Computed values

A surface Ti atom (bonded to 5 O, and to Cl of the adsorbate; 0.7 Å below the adsorbate-free surface's top heavy atom; one of 2 alike) beside intact adsorbed AlCl3 on clean anatase TiO₂(101) (adsorbed at an areal density of 0.86/nm²) was studied in PBEsol ΔSCF on r2SCAN+rVV10 geometries (remark: its lab check passed, but had no case like this; less sure for a transition metal in a compound), where its Ti 2p3/2 binding energy shift relative to the substrate peak equals -0.06 eV.
Within RPBE ΔSCF on r2SCAN+rVV10 geometries, a surface Ti atom (bonded to 7 Si, and to N of the adsorbate; 0.3 Å above the adsorbate-free surface's top heavy atom) beside intact adsorbed W(NtBu)2(NMe2)2 on bare C54-TiSi2(001) (coverage 0.64 per nm²) (remark: its lab check passed, but had no case like this; the thin slab distorts; the surface is metastable, as it has a lower form; partly dissociated, with a bond stretched by over 18%; a bond of the surface opens) is found to have a Ti 2p3/2 binding energy shift relative to the substrate peak of 0.73 eV.
Within PBEsol ΔSCF on r2SCAN+rVV10 geometries, a surface Ti atom (bonded to 2 N, and to 3 O of the adsorbate; 1.4 Å above the adsorbate-free surface's top heavy atom) beside reacted O3 (split into HO2 (with H from the slab, on Ti) and O (on Ti)) on TiN(111), with a full layer of NH in the places of the next N (coverage 1.08 per nm²) (remark: its lab check passed, but had no case like this; an idealized termination; other products may be lower) is found to have a Ti 2p3/2 binding energy shift relative to the substrate peak of 0.35 eV.
Within HSE06 ΔSCF on r2SCAN+rVV10 geometries, a Ti atom (in C6H18N3Ti; bonded to 3 N, and to O of the surface) of the adsorbed product of the step O-H* + Ti(NMe2)4 → O-Ti(NMe2)3* + HNMe2 on OH/H-terminated Si₀.₅Ge₀.₅(100) (OH on Si and H on Ge of each dimer, alternating sides along the row) (adsorbed at an areal density of 0.82/nm²) (remark: not checked against measurements; one random arrangement of the alloy; the product may have lower forms; less sure, as electrons probably drifted into a level that the hole pulls down; less sure for a transition metal in a compound) is found to have a core-level Ti 2p3/2 binding-energy shift (relative to Ti bonded to 4 N in gaseous Ti(NMe2)4) of -0.43 eV.
Within HSE06 ΔSCF on r2SCAN+rVV10 geometries, a Ti atom (in Cl3Ti; bonded to 3 Cl, and to S of the surface) of the adsorbed product of the step S-H* + TiCl4 → S-TiCl3* + HCl on sphalerite-type ZnS(110) with one H₂S for each top-layer Zn, one third of them dissociated into SH and H (adsorbed at an areal density of 0.82/nm²) (remark: not checked against measurements; the surface is metastable, as it has a lower form; the product may have lower forms; less sure, as electrons probably drifted into a level that the hole pulls down; less sure for a transition metal in a compound) is found to have a Ti 2p3/2 BE shift from Ti with 4 bonded Cl neighbors in TiCl₄ vapor of -3.16 eV.